Computed values

With r2SCAN, we obtain for AgInSiS₄ [I4̄] a K0 of 38 GPa. Calculations on Ag₁₀Hg₃In₃ [P3̄m1] with r2SCAN yield a K0 of 78 GPa. Calculations on Al₄BiSb₃ [P4̄3m] with r2SCAN+rVV10 yield a K0 of 55 GPa. Calculations on TiBe₂C₂ [P3̄m1] with r2SCAN yield a K0 of 233 GPa. With r2SCAN, we obtain for HgMnTeO₆ [Pna2₁] a K0 of 162 GPa. With r2SCAN, we obtain for ordered Hf₀.₅Ti₀.₅V₂MoO₁₀ [P1] a K0 of 38 GPa. Calculations on NiHf₂S₄ [P1̄] with r2SCAN yield a K0 of 77 GPa. With r2SCAN+D4, we obtain for ordered TaTe₀.₂₅SeS₀.₇₅ [R3m] a K0 of 40 GPa. Calculations on ScGaO₃ [C2/m] with r2SCAN yield a K0 of 161 GPa. Calculations on CrZr₃₀TiO₁₅N₃₃ [P1] with r2SCAN yield a K0 of 198 GPa. With r2SCAN, we obtain for NbCoSi [P6̄2m] a K0 of 217 GPa. With r2SCAN, we obtain for Sr₂Bi₂O₂Se₃ [C2/m] a K0 of 43 GPa. Calculations on UO₂(SeO₃) [P2₁/m] with r2SCAN+rVV10 yield a K0 of 34 GPa. Calculations on Lu₂RuAl [Fm3̄m] with r2SCAN yield a K0 of 106 GPa. Calculations on RbV₃O₈ [P2₁/m] with r2SCAN+rVV10 yield a K0 of 39 GPa. With r2SCAN, we obtain for Sc₃Ti₃N₅ [Cm] a K0 of 204 GPa. Calculations on NiMnO₃ [R3c] with r2SCAN+U yield a K0 of 213 GPa. Calculations on ordered Na₀.₅Li₀.₅ScHf₂S₆ [Cm] with r2SCAN yield a K0 of 35 GPa. Calculations on orthorhombic Ag2SO4 [Fddd] with r2SCAN yield a K0 of 69 GPa. Calculations on Sr3Ti14N21 [P3] with r2SCAN yield a K0 of 152 GPa. Calculations on Mn₂CoNiGe₂ [P2₁/m] with r2SCAN yield a K0 of 120 GPa. With r2SCAN+rVV10, we obtain for HgPtS₂ [P2₁/c] a K0 of 61 GPa. With r2SCAN, we obtain for FeSi₇H₆ [P4̄3m] a K0 of 102 GPa. Calculations on Ni₃Be₂ [R3̄m] with PBEsol yield a K0 of 205 GPa. Calculations on SrEr₂Te₄ [P2/m] with r2SCAN+rVV10 yield a K0 of 36 GPa. With r2SCAN+rVV10, we obtain for NaLi2Co4Ga5 [P4/nmm] a K0 of 30 GPa. Calculations on Ni2RhO4 [Imma] with r2SCAN yield a K0 of 200 GPa. With r2SCAN, we obtain for Sc₂ON [R3̄m] a K0 of 199 GPa. Calculations on CsIrPtSiAs [Imm2] with PBEsol yield a K0 of 55 GPa. Calculations on Ca₃AgSi₃ [Imm2] with r2SCAN yield a K0 of 58 GPa. Calculations on Zr₄MoC₅ [R3̄m] with r2SCAN yield a K0 of 252 GPa. Calculations on Ni₈Ru [I4/mmm] with r2SCAN yield a K0 of 221 GPa.